Computed values

Formula	Space group	Functional	Hill-averaged shear modulus G_H [GPa]	Modulus of elasticity (Hill average) [GPa]	Elastic stiffness c11 [GPa]	Elastic stiffness c12 [GPa]	Elastic stiffness c13 [GPa]	Elastic stiffness c33 [GPa]
MgCd2Hg2Se5	I-4m2	GGA-PBEsol	14.72	40.25	75.78	32.34	45.04	59.60